When Ag5InF8 in C2/m is calculated with SOGGA (remark: doubtful: it includes the strain energy of another functional's geometry), the ΔEf is -1.26 eV per atom.